amorphous Ga2O3, O atom (bonded to 2 Ga; 3.47 Å from the defect) at interstitial H (charge -1; as H on metal; nearest metals Ga at 1.5 Å, Ga at 2.2 Å, Ga at 2.7 Å, Ga at 2.8 Å and Ga at 2.9 Å) / HSE06 on r²SCAN geometries (remark: such values missed their lab check; a learned potential made the glass; usually not the lowest form at this charge; the sign means little, as η is near 1) / nuclear quadrupole coupling constant C_Q of ¹⁷O -5.62 MHz